Simulation summary

the reaction cyclo[C(CH2CH3)CH2CH2CH2CH2]* → cyclo[C(CH2CH3)CH2CH2CH2CH]* + H* on Al/Ru-terminated RuAl(110) by RPBE//rev-vdW-DF2 (remark: not checked against measurements) => reaction energy (each species adsorbed separately) -0.51 eV
elementary step Co(CO)$_3$(NO)* ⟶ Co(CO)$_2$(NO)* + CO* on CoSi$_2$(111) (Si termination) precovered with 5.4 CH$_3$/nm², 1.12 nm² cell by r2SCAN+rVV10//rev-vdW-DF2 (remark: the same calculation in rev-vdW-DF2 missed its lab check on clean surfaces' barriers; the surface itself rearranges; it binds differently on the clean surface; the clean surface's value is doubtful) => energy of the transition state less that on the clean surface, both relative to the gas -0.40 eV